First-principles data

* Y3Ag3Si2Ge (No. 157), antimony at the silicon position, 1 in 6: vdW-DF-C09 (remark: doubtful: it includes the strain energy of another functional's geometry) energy of substitution -0.01 eV
* A15 Ti3Ir, rhenium at the titanium position, 1 in 24: DFT (PBEsol) energy of substitution -0.41 eV
* AgZnPO4 (No. 82), antimony at the phosphorus position, 1 in 5: r2SCAN+rVV10 energy of substitution 5.08 eV
* Ti2Ag (No. 139), aluminum at the titanium position, 1 in 18: BEEF-vdW (remark: doubtful: it includes the strain energy of another functional's geometry) energy of substitution -0.52 eV
* In5GaN6 (P2), Sn substituting for In (site 2 of 3), 1 in 10: vdW-DF (remark: doubtful: it includes the strain energy of another functional's geometry) energy of substitution 0.57 eV
* HfTi2SiC4 (No. 156), indium at the titanium position (site 1 of 2), 1 in 8: DFT (r2SCAN) energy of substitution 3.95 eV
* MgZn6S3Te4 (No. 8), arsenic at the tellurium position (site 3 of 4), 1 in 12: MACE-MPA-0 (machine-learned potential) energy of substitution 0.86 eV
* Pd20Te7 (R-3), S substituting for Te (12-fold site), 1 in 14: DFT (PBEsol) energy of substitution 1.09 eV
* Ge9Si5 (Cm), Al substituting for Ge (site 2 of 9), 1 in 27: DFT-LDA (remark: doubtful: it includes the strain energy of another functional's geometry) energy of substitution 0.33 eV
* CdHgSe2 (P1), Au substituting for Hg (site 1 of 2), 1 in 8: r2SCAN+rVV10 energy of substitution 1.38 eV
* RhPt9Ni2 (No. 123), manganese at the nickel position, 1 in 8: DFT (r2SCAN) energy of substitution -1.64 eV
* Ta3Si5C8 (No. 6), aluminum at the silicon position (site 4 of 5), 1 in 10: optB88-vdW (remark: doubtful: it includes the strain energy of another functional's geometry) energy of substitution -1.04 eV
* AuInTe2 (No. 4), selenium at the tellurium position (4-fold site), 1 in 16: PBEsol+D3(BJ) (remark: doubtful: it includes the strain energy of another functional's geometry) energy of substitution -0.16 eV
* TaMoSi (No. 189), manganese at the molybdenum position, 1 in 9: PET-OMat-S (machine-learned potential) energy of substitution 0.01 eV
* β1-Cu3Al (Fm-3m), W substituting for Cu (next to 4 Al and 4 Cu), 1 in 24: PET-OMat-S (machine-learned potential) energy of substitution 1.98 eV
* NbWSi3C5 (No. 156), tantalum at the niobium position, 1 in 4: BLYP (remark: doubtful: it includes the strain energy of another functional's geometry) energy of substitution -0.19 eV
* Cu2CdGeTe4 (No. 121), silver at the copper position, 1 in 8: DFT (PBEsol) energy of substitution 0.14 eV
* Cs2AlF5 (No. 123), gallium at the aluminum position, 1 in 4: hybrid DFT (HSE06) (remark: doubtful: it includes the strain energy of another functional's geometry) energy of substitution 3.57 eV
* Ra2CuPoO6 (No. 225), bromine at the polonium position, 1 in 4: BEEF-vdW (remark: doubtful: it includes the strain energy of another functional's geometry) energy of substitution 4.22 eV
* beta-Al2TiO5 (No. 63), tungsten at the titanium position, 1 in 6: DFT-LDA (remark: doubtful: it includes the strain energy of another functional's geometry) energy of substitution 5.34 eV
* YRuIrB2 (I-4m2), Pt substituting for Ru, 1 in 5: SevenNet-l3i5 (machine-learned potential) energy of substitution -0.22 eV
* CdSnAsSb (Cc), Ag substituting for Cd, 1 in 8: DFT (r2SCAN) energy of substitution 1.00 eV
* Ba2MgRuO6 (No. 225), osmium at the ruthenium position, 1 in 4: r2SCAN-L (remark: not the ground state; doubtful: it includes the strain energy of another functional's geometry) energy of substitution -0.77 eV
* Mg9Si5 (P63/m), Ru substituting for Si (site 1 of 3), 1 in 10: r2SCAN+D3(BJ) energy of substitution 2.04 eV
* HgZn2Te3 (No. 9), copper at the zinc position (site 2 of 2), 1 in 12: MACE-MPA-0 (machine-learned potential) energy of substitution 0.67 eV
* Ru2GeSi (Fm-3m), Fe substituting for Ru, 1 in 16: hybrid DFT (HSE06) energy of substitution 2.12 eV
* WMoIr3Co3 (No. 187), palladium at the cobalt position, 1 in 9: BEEF-vdW (remark: doubtful: it includes the strain energy of another functional's geometry) energy of substitution 0.24 eV
* ZnBi2O4 (No. 12), germanium at the bismuth position, 1 in 8: DFT (PBEsol) energy of substitution 0.46 eV
* PNO (No. 145), arsenic at the phosphorus position, 1 in 18: DFT-LDA (remark: doubtful: it includes the strain energy of another functional's geometry) energy of substitution 3.87 eV
* Cd8Se5Te3 (No. 6), antimony at the selenium position (site 1 of 5), 1 in 10: hybrid DFT (HSE06) energy of substitution 2.53 eV
* NpIrSn (P-62m), Si substituting for Sn, 1 in 9: DFT (PBEsol) energy of substitution -0.48 eV
* BaIn4Ga3 (No. 123), rubidium at the barium position, 1 in 4: PET-OMat-S (machine-learned potential) energy of substitution 1.22 eV